## triclinic C12H14Cl4N4O2Pt (#2), pressure: 1.5 GPa
r2SCAN+D3(BJ) results
distance from nitrogen to the furthest atom in its first coordination sphere: 1.027 Å
volumetric strain: -7.295 %

## triclinic C12H12N2Te2 (#2)
r2SCAN+D3(BJ) results
distance from nitrogen to the furthest atom in its first coordination sphere: 1.339 Å

## orthorhombic C4H6I2N2Zn (#63), pressure: 8 GPa
HSE06+D3 results
distance from nitrogen to the furthest atom in its first coordination sphere: 1.146 Å
volumetric strain: -30.23 %

## C6H5FN2 (P-1)
r2SCAN+D3(BJ) results
distance from nitrogen to the furthest atom in its first coordination sphere: 1.460 Å

## monoclinic C4H12Br4CuN2 (#15), pressure: 12 GPa
HSE06+D3 results
distance from nitrogen to the furthest atom in its first coordination sphere: 1.031 Å
volumetric strain: -28.96 %

## monoclinic elemental nitrogen (#15), pressure: 2 GPa
HSE06+D3 results
distance from nitrogen to the furthest atom in its first coordination sphere: 1.101 Å
volumetric strain: -21.23 %

## triclinic C24H10F24N10Rh2 (#2)
rVV10 results
distance from nitrogen to the furthest atom in its first coordination sphere: 1.359 Å

## Hf3Zr2N4 (C2/m), +2.4% biaxial strain in the (001) plane
DFT (r2SCAN) results
distance from nitrogen to the furthest atom in its first coordination sphere: 2.342 Å
strain component in the direction normal to (001): -1.834 %

## triclinic C14H14N4O4 (#2), ε_biax = -1.5% in the (001) plane
r2SCAN+D3(BJ) results
distance from nitrogen to the furthest atom in its first coordination sphere: 1.415 Å
strain component in the direction normal to (001): 2.112 %

## orthorhombic C2N4Ti3Zr3 (#25), ε_[010] = +1.2%, uniaxial
DFT (r2SCAN) results
distance from nitrogen to the furthest atom in its first coordination sphere: 2.295 Å
mean transverse strain ε_trans: -0.227 %

## Hf4N (Cmce), at 2.5 GPa
DFT (r2SCAN) results
distance from nitrogen to the furthest atom in its first coordination sphere: 2.219 Å
volumetric strain: -1.672 %

## monoclinic CaFeN2Sr (#12), ε_[100] = -0.75%, uniaxial
hybrid DFT (HSE06) results
distance from nitrogen to the furthest atom in its first coordination sphere: 1.957 Å
mean transverse strain ε_trans: 0.111 %

## SrCaN4 (C2), at 4 GPa
DFT (r2SCAN) results
distance from nitrogen to the furthest atom in its first coordination sphere: 1.234 Å
volumetric strain: -4.872 %

## monoclinic H8N2S2Si4 (#15), ε_biax = -3% in the (100) plane
r2SCAN+rVV10 results
distance from nitrogen to the furthest atom in its first coordination sphere: 1.469 Å
strain component in the direction normal to (100): 2.128 %

## monoclinic C10H8I2N2Pt (#15), pressure: 6 GPa
r2SCAN+D3(BJ) results
distance from nitrogen to the furthest atom in its first coordination sphere: 1.355 Å
volumetric strain: -19.72 %

## Zr3AlN (Cmcm), +1.6% biaxial strain in the (010) plane
DFT (r2SCAN) results
distance from nitrogen to the furthest atom in its first coordination sphere: 2.338 Å
strain component in the direction normal to (010): -1.240 %